DFT results

- Si5C3, 2D form: DFT (PBEsol) (remark: doubtful: the cell and its end members may not have kept one structure) mixing energy relative to isostructural C and Si sheets 244.8 meV/atom